{"compound": "TiNbCu2", "space_group": "P-6m2", "method": "r²SCAN+rVV10", "density of states within about 0.2 eV of the Fermi level [states/eV per atom]": 0.980}
{"compound": "NbMo5Pt2", "space_group": "P-4m2", "method": "r²SCAN+rVV10", "density of states within about 0.2 eV of the Fermi level [states/eV per atom]": 1.051}
{"compound": "tetragonal OsO₂", "space_group": "P4₂/mnm, tetragonal", "method": "PBE", "density of states within about 0.2 eV of the Fermi level [states/eV per atom]": 0.497}
{"compound": "gamma-CuTi-type ZrAg", "system": "at 3 GPa", "method": "PBEsol", "density of states within about 0.2 eV of the Fermi level [states/eV per atom]": 0.547, "mean Fermi velocity [10⁵ m/s]": 5.070, "Drude plasma energy (mean over directions) [eV]": 4.681, "Drude plasma energy (in the basal plane) [eV]": 4.795, "Drude plasma energy (along c) [eV]": 4.444, "resistivity times mean free path, ρλ (mean over directions) [10⁻¹⁶ Ω m²]": 12.50}
{"compound": "AlB2-type YB₂", "space_group": "P6/mmm, hexagonal", "system": "-2.4% biaxial strain in the (0001) plane", "method": "WC", "density of states within about 0.2 eV of the Fermi level [states/eV per atom]": 0.349, "mean Fermi velocity [10⁵ m/s]": 5.979, "energy relative to the unstrained cell [meV/atom]": 17.70, "mean in-plane stress, positive in tension [GPa]": -10.04}
{"compound": "rock-salt NbC", "space_group": "Fm-3m", "method": "r²SCAN", "density of states within about 0.2 eV of the Fermi level [states/eV per atom]": 0.354, "mean Fermi velocity [10⁵ m/s]": 8.444}
{"compound": "famatinite Cu₃SbS₄", "space_group": "I4̄2m, tetragonal", "system": "+2.25% shear strain between [110] and [001]", "method": "r²SCAN", "density of states within about 0.2 eV of the Fermi level [states/eV per atom]": 0.144, "energy relative to the unstrained cell [meV/atom]": 1.285, "shear stress [GPa]": 0.939}
{"compound": "tetragonal Ta₃Ru₂Al", "space_group": "P4/mmm, tetragonal", "method": "vdW-DF-C09", "density of states within about 0.2 eV of the Fermi level [states/eV per atom]": 0.689}
{"compound": "δ-Pd₂Al₃", "method": "PBEsol", "density of states within about 0.2 eV of the Fermi level [states/eV per atom]": 0.233, "Drude plasma energy (mean over directions) [eV]": 5.880, "Drude plasma energy (in the basal plane) [eV]": 6.222, "Drude plasma energy (along c) [eV]": 5.127, "resistivity times mean free path, ρλ (mean over directions) [10⁻¹⁶ Ω m²]": 13.93, "resistivity times mean free path, ρλ (in the basal plane) [10⁻¹⁶ Ω m²]": 12.54}
{"compound": "hexagonal close-packed Lu", "system": "-2% uniaxial strain along [0001]", "method": "PBEsol", "density of states within about 0.2 eV of the Fermi level [states/eV per atom]": 1.495, "mean Fermi velocity [10⁵ m/s]": 3.564, "Drude plasma energy (mean over directions) [eV]": 4.553, "Drude plasma energy (in the basal plane) [eV]": 3.835, "Drude plasma energy (along c) [eV]": 5.724, "resistivity times mean free path, ρλ (mean over directions) [10⁻¹⁶ Ω m²]": 9.273}
{"compound": "AlB2-type MoB₂", "method": "r²SCAN", "density of states within about 0.2 eV of the Fermi level [states/eV per atom]": 0.475, "mean Fermi velocity [10⁵ m/s]": 6.690}
{"compound": "rhombohedral TiSiC₂", "space_group": "R3m, rhombohedral", "method": "PBEsol", "density of states within about 0.2 eV of the Fermi level [states/eV per atom]": 0.366, "mean Fermi velocity [10⁵ m/s]": 1.846}
{"compound": "hexagonal PtBi", "space_group": "P6₃/mmc, hexagonal", "system": "on the lattice of PtSn", "method": "PBE", "density of states within about 0.2 eV of the Fermi level [states/eV per atom]": 0.438}
{"compound": "full-Heusler LiIrGa₂", "system": "at 9 GPa", "method": "LDA", "density of states within about 0.2 eV of the Fermi level [states/eV per atom]": 0.347, "mean Fermi velocity [10⁵ m/s]": 8.696}
{"compound": "cubic Ta", "space_group": "Im3̄m, cubic", "system": "at 3 GPa", "method": "r²SCAN", "density of states within about 0.2 eV of the Fermi level [states/eV per atom]": 1.233, "mean Fermi velocity [10⁵ m/s]": 6.300, "Drude plasma energy (mean over directions) [eV]": 9.018, "resistivity times mean free path, ρλ (mean over directions) [10⁻¹⁶ Ω m²]": 4.255, "experiment": "Ta (Im-3m) at ambient pressure: plasma energy = 6.2 eV"}
{"compound": "alpha-Sn", "space_group": "Fd3̄m, cubic", "method": "rSCAN", "density of states within about 0.2 eV of the Fermi level [states/eV per atom]": 0.031}
{"compound": "AuCu3-type YIn₃", "space_group": "Pm3̄m, cubic", "system": "at 8 GPa", "method": "r²SCAN", "density of states within about 0.2 eV of the Fermi level [states/eV per atom]": 0.421}
{"compound": "hexagonal RhAl₃", "space_group": "P6̄m2, hexagonal", "method": "PBEsol", "density of states within about 0.2 eV of the Fermi level [states/eV per atom]": 0.462, "shear modulus (Hill average) [GPa]": 33.28, "Young's modulus (Hill average) [GPa]": 90.79, "elastic constant C11 [GPa]": 171.2, "elastic constant C12 [GPa]": 77.87, "elastic constant C13 [GPa]": 68.53}
{"compound": "CaC2-type YC₂", "system": "at 3 GPa", "method": "PBE", "density of states within about 0.2 eV of the Fermi level [states/eV per atom]": 0.257, "mean Fermi velocity [10⁵ m/s]": 9.357}
{"compound": "trigonal HfMoSi", "space_group": "P3m1, trigonal", "method": "LDA", "density of states within about 0.2 eV of the Fermi level [states/eV per atom]": 0.516, "mean Fermi velocity [10⁵ m/s]": 4.443}
{"compound": "MoSiC2", "space_group": "R3m", "method": "r²SCAN+SOC", "density of states within about 0.2 eV of the Fermi level [states/eV per atom]": 0.352, "mean Fermi velocity [10⁵ m/s]": 3.139}
{"compound": "ScC2", "space_group": "P6/mmm", "system": "on the lattice of ScB2", "method": "PBEsol", "density of states within about 0.2 eV of the Fermi level [states/eV per atom]": 0.515, "mean Fermi velocity [10⁵ m/s]": 5.775, "Drude plasma energy (mean over directions) [eV]": 7.640, "Drude plasma energy (in the basal plane) [eV]": 8.436, "Drude plasma energy (along c) [eV]": 5.725, "resistivity times mean free path, ρλ (mean over directions) [10⁻¹⁶ Ω m²]": 5.723}
{"compound": "fcc Ti", "method": "MS2", "density of states within about 0.2 eV of the Fermi level [states/eV per atom]": 1.565, "mean Fermi velocity [10⁵ m/s]": 3.438}
{"compound": "B2 ScRu", "space_group": "Pm3̄m, cubic", "method": "LDA", "density of states within about 0.2 eV of the Fermi level [states/eV per atom]": 0.862, "mean Fermi velocity [10⁵ m/s]": 5.477, "Drude plasma energy (mean over directions) [eV]": 7.718, "resistivity times mean free path, ρλ (mean over directions) [10⁻¹⁶ Ω m²]": 6.091}